formula  symmetry  theory  net magnetization [μ_B/atom]
CsIrP2O8  C2/m, No. 12  r²SCAN  0.0
Rb2Co2O5  R32  r²SCAN+U  0.0
SrLiP  Pnma, No. 62  r²SCAN  0.0
NiCs4OF4  I4/mmm, No. 139  r²SCAN+U  0.0